rhombohedral ordered Sc0.2Ga0.4Al0.4N (R3m, No. 160), -1% (0001) biaxial strain
functional: HSE12
calculated direct band gap: 4.303 eV
E_strained − E_unstrained: 3.208 meV per atom
half-trace of the in-plane stress tensor (compression negative): -4.542 GPa

MnP-type vanadium monosulfide, sheared by +0.75% between the [001] and [100] axes
functional: DFT-r2SCAN
D(E) averaged from about 0.2 eV below to about 0.2 eV above E_F: 0.869 states/eV per atom
E_strained − E_unstrained: 0.294 meV per atom
tangential stress: 0.919 GPa

orthorhombic MnPt5 (Cmmm, No. 65)
functional: PET-OMat-S (machine-learned potential)
E_form: -0.25 eV per atom

tetragonal Li3Hg2In3Te8 (P-4, No. 81)
functional: DFT-HSE06
atomic volume: 33.7 Å³ per atom